formula	symmetry	method	WGP ER (λ = 365 nm) [dB]	wire-grid transmittance T at λ = 365 nm [%]
romarchite (SnO)	-	Meep, on r2SCAN with the gap of HSE06	16.2	74
monoclinic As₂Se₃	P2₁/c	Meep, on r2SCAN+rVV10 with the gap of HSE06	26.0	64